AlMe3 adsorbed on bare NiSi(010), in the setting Pnma, whose b is the shortest axis (coverage 0.89 × 10¹⁴ cm⁻², molecular state) was studied in r2SCAN+rVV10 (remark: the thin slab distorts; the surface is metastable, as it has a lower form; at best metastable, as a reacted form is lower in r2SCAN+rVV10), where its deformation energy of the substrate equals 0.52 eV, its deformation energy of the adsorbate equals 1.52 eV, its interaction energy between the deformed adsorbate and the deformed surface equals -3.33 eV and its non-local dispersion part of the adsorption energy equals -0.46 eV.